{"compound": "CH3OH(a) → CH2OH(a) + H(a) on Rh(111) precovered with 1.3 hexafluoroacetylacetonato ligands/nm²", "system": "1.57 nm² cell, hfac: hexafluoroacetylacetonate", "method": "harmonic transition-state theory on RPBE//rev-vdW-DF2", "log10(k_1/s⁻¹), forward step, T = 200 °C": 3.9, "log10(k_1/s⁻¹), forward step, T = 300 °C": 5.5, "log10(k_1/s⁻¹), forward step, T = 400 °C": 6.5, "lg(k_rev/s⁻¹) at 300 °C, site-normalised, unit coverages": 7.1}
{"compound": "scission of the Si-N bond of SiF3-NHSiH3 (a Si3N4 model cluster) by HF2⁻ in aqueous solution", "system": "associative pathway, 2 additional explicit waters, etchant concentration 1 mol/L", "method": "ωB97M-V/SMD//B3LYP-D4", "remark": "this method missed its lab check; a deeper minimum may come first, from which it would be higher; ωB97M-V's Si-N barriers are far below those from measured etch rates", "gas-phase ΔE_el part of the activation Gibbs energy at 25 °C [kJ mol⁻¹]": -0.7, "ΔΔG‡_solv (continuum model, 25 °C) [kJ mol⁻¹]": 41.2, "ΔZPE‡ at 25 °C [kJ mol⁻¹]": -4.5, "thermal enthalpy contribution to ΔG‡ at 25 °C [kJ mol⁻¹]": 2.0, "-TΔS term in the Gibbs free energy barrier at 25 °C [kJ mol⁻¹]": -8.0}
{"compound": "hydroxylated monoclinic HfO2(-111), with 2.3 terminal OH and 2.3 bridging OH per nm²", "system": "F atom (in F3S; bonded to S; F-S 1.59 Å; one of 2 alike) of reacted SF4 (split into F3S (on O) and F (on Hf)), coverage 0.76 per nm²", "method": "r²SCAN+rVV10", "remark": "other products may be lower", "height above the topmost non-hydrogen atom of the adsorbate-free surface [Å]": 0.8}
{"compound": "perovskite-type CaTiO3/CaZrO3 superlattice with (110) interfaces", "system": "alternating 1 and 1 cation planes, zero stress", "method": "HSE06 on r²SCAN+rVV10 geometries", "remark": "not checked against measurements", "E_form from 0.5 perovskite-type CaTiO3 and 0.5 perovskite-type CaZrO3 [meV per formula unit]": 77.0}
{"compound": "Ho-doped tetragonal (P42/nmc) Hf0.5Zr0.5O2 with Ho on 12.5% of cation sites and compensating vacancies on 3.12% of O sites", "system": "relaxed lattice parameters and positions (zero stress), one Hf14Zr14Ho4O62 SQS, no configurational averaging", "method": "r²SCAN+rVV10", "effective coordination number around Ho": 7.8, "mean bond distance of Ho to its bonded neighbours [Å]": 2.325, "effective coordination number around Hf": 6.6, "mean bond distance of Hf to its bonded neighbours [Å]": 2.133, "effective coordination number around Zr": 6.9, "mean bond distance of Zr to its bonded neighbours [Å]": 2.161}
{"compound": "NbSi2", "space_group": "P6222", "system": "V migration by the interstitial mechanism", "method": "r2SCAN", "V magnetic moment at the saddle point [μB]": 0.66, "relaxation volume at the saddle point [Å3]": 17.9, "shortest V–Si separation in the transition-state geometry [Å]": 2.28, "shortest V–Nb separation in the transition-state geometry [Å]": 2.43}
{"compound": "6-fold site of α-AlF3(01-12)", "system": "reaction Al* + 3 F* + 3 HNMe2(g) → Al vacancy + Al(NMe2)3(g) + 3 HF(g) at a top Al atom (originally bonded to 6 F), periodic surface cell, 1.92 nm² in area", "method": "ωB97M-V//r²SCAN+rVV10", "remark": "r2SCAN+rVV10 missed its lab check on which materials etch", "energy of the overall reaction per atom removed [eV]": 8.60}
{"compound": "intermediate local minimum on the PES of the gas-phase insertion HfI4 + GeH2 → Hf(GeH2I)I3", "system": "singlet state, off-pathway, with both old and new bonds present", "method": "PW6B95-D3(BJ)//ωB97X-D3(BJ)", "remark": "not checked against measurements", "298 K enthalpy referenced to the isolated reactants [kJ mol⁻¹]": -150.5}